Calculated properties

crystal, space group, system, theory, average outward displacement of the defect's nearest neighbors [angstrom], greatest distance moved by any host atom [angstrom]
Ti5Si, "R32, rhombohedral", "neutral silicon vacancy (V_Si), supercell size: 24 atoms", DFT-r2SCAN, 0.019, 0.082
Y5Ir4Pd, "P4/mmm, tetragonal", "neutral iridium vacancy (V_Ir) (site 1 of 2), supercell size: 40 atoms", DFT-r2SCAN, -0.001, 0.047